Calculated properties

| Formula | Case | Method | Bond length averaged over the stretching bonds [Å] |
|---|---|---|---|
| (0001) surface of β-Si$_3$N$_4$ bearing 6.0 NH$_2$ and 6.0 NH per square nanometer | band of the symmetric N-H stretch of weakly hydrogen-bonded NH2 bonded to Si (one mode per cell) at the reacting site before the step N-H* + SiCl4 → N-SiCl3* + HCl, simulation cell of 1.5 nm² | rev-vdW-DF2 | 1.021 |